{"compound": "TaCu", "space_group": "Pmmn", "method": "WC", "remark": "doubtful: it includes the strain energy of another functional's geometry", "formation energy [eV per atom]": 0.09}
{"compound": "Hg₂SnPbP₄", "space_group": "I-4", "method": "PET-OMat-S (machine-learned potential)", "formation energy [eV per atom]": 0.12}
{"compound": "LiNbTe₂", "space_group": "P6₃/mmc", "method": "LAK", "formation energy [eV per atom]": -0.66}
{"compound": "La₅YSc₂O₁₂", "space_group": "P1", "method": "LDA", "remark": "doubtful: it includes the strain energy of another functional's geometry", "formation energy [eV per atom]": -3.77}
{"compound": "MoCu₂", "space_group": "P4/mmm", "method": "MACE-MPA-0 (machine-learned potential)", "formation energy [eV per atom]": 0.78}
{"compound": "Mg₂TiCd", "space_group": "P4/mmm", "method": "HSE06", "remark": "not the ground state", "formation energy [eV per atom]": -0.01}
{"compound": "ScZnAlO4", "space_group": "R3m", "method": "PBEsol", "formation energy [eV per atom]": -2.81}
{"compound": "NaScTe₂", "space_group": "P-3m1", "method": "r2SCAN", "formation energy [eV per atom]": -1.42}
{"compound": "Sr₂Cu₂CoO₂S₂", "space_group": "I4/mmm", "method": "r2SCAN", "remark": "doubtful: the run may have ended in a false, metastable or unconverged electronic or spin state", "formation energy [eV per atom]": -1.55}
{"compound": "Zr2SnS6", "space_group": "P-3m1", "method": "rVV10", "formation energy [eV per atom]": -1.30}
{"compound": "MgScTi₂N", "space_group": "P4/mmm", "method": "HSE06", "formation energy [eV per atom]": -0.75}
{"compound": "Zr₃Al", "space_group": "Pmmn", "method": "r2SCAN+D3(BJ)", "formation energy [eV per atom]": -0.29}
{"compound": "LaAuZnSb2", "space_group": "P3m1", "method": "PBEsol", "formation energy [eV per atom]": -0.57}
{"compound": "TiMoS₂Te₂", "space_group": "P3m1", "method": "SCAN+rVV10", "formation energy [eV per atom]": -0.80}
{"compound": "TiCu2Al", "space_group": "Fm-3m", "method": "SCAN", "formation energy [eV per atom]": -0.42}
{"compound": "AuAlSe₂", "space_group": "P4₂/m", "method": "PBEsol", "formation energy [eV per atom]": -0.49}
{"compound": "Sc4HfTiIr6", "space_group": "C2/m", "method": "SG4", "formation energy [eV per atom]": -0.92}
{"compound": "PdSnTe", "space_group": "F-43m", "method": "AM05", "formation energy [eV per atom]": -0.35}
{"compound": "P2Se", "space_group": "P21/m", "method": "r2SCAN+D3(BJ)", "formation energy [eV per atom]": -0.02}
{"compound": "RbMgP₃O₆", "space_group": "R3", "method": "PBEsol+D3", "formation energy [eV per atom]": -1.99}
{"compound": "La₂MnZnN", "space_group": "P4/mmm", "method": "LAK", "remark": "doubtful: it includes the strain energy of another functional's geometry", "formation energy [eV per atom]": -0.73}
{"compound": "Pb₄SeTe₃", "space_group": "P4/mmm", "method": "rSCAN", "formation energy [eV per atom]": -0.53}
{"compound": "KNaO6At2", "space_group": "R3", "method": "PBEsol", "formation energy [eV per atom]": -1.02}
{"compound": "SnNb2O6", "space_group": "C2/c", "method": "HSE06", "formation energy [eV per atom]": -2.43}